First-principles data

Formula & Space group & System & Theory & Result & observed \\
\hline
lead zinc selenide (PbZnSe2) & - & freestanding sheet & r²SCAN+rVV10 & energy of formation -0.44 eV/atom & - \\
Co4GeSiY2 & Amm2 & (1+1) SL & SevenNet-0 (machine-learned potential) & elastic Debye temperature 357.8 K & - \\
MgPb2SnS4 & C2/m & - & hybrid DFT (HSE06) & energy of formation -0.71 eV/atom & - \\
rock-salt scandium mononitride & Fm-3m & - & vdW-DF-cx & energy of formation -2.41 eV/atom & formation enthalpy -75 kcal/mol (298 K) \\